Formula; System; Method; Remark; Result
an O vacancy with added NH near the interface of amorphous Al2O3 on amorphous InGaZnO4; 0.7 Å into the amorphous InGaZnO4 from interface 2; HISS; "one site in one model; a lower structure may be missing; not checked against measurements"; binding energy relative to an isolated NH radical (positive if bound) with the Fermi level at the conduction band minimum of amorphous InGaZnO4 5.62 eV
an O vacancy with added NH near the interface of amorphous SiO2 on amorphous InGaZnO4; 6.4 Å into the amorphous InGaZnO4 from interface 1; r2SCAN; "one site in one model; not checked against measurements"; "Eb (positive if bound) relative to an isolated NH radical at fixed charge +1 3.65 eV; Eb (positive if bound) relative to an isolated NH radical at fixed charge 0 4.75 eV"
vacant O site with NH introduced, near the interface of amorphous HfO2 on amorphous In2O3; in the amorphous In2O3, 1.3 Å away from interface 1; HSE06; "one site in one model; not checked against measurements"; Eb (positive if bound) relative to an isolated NH radical at fixed charge 0 4.06 eV